ωB97M-V//ωB97X-D3(BJ) predicts that gaseous PH2(CF3) (name: (trifluoromethyl)phosphine) has a P 3p contribution to the hole orbital after ionisation without geometry relaxation of 69 %, a P 3s contribution to the hole orbital after ionisation without geometry relaxation of 14 %, a F 2p contribution to the hole orbital after ionisation without geometry relaxation of 8 %, a H 1s contribution to the hole orbital after ionisation without geometry relaxation of 4 % and a r_rms (ionized orbital, vertical ionization) of 1.5 Å.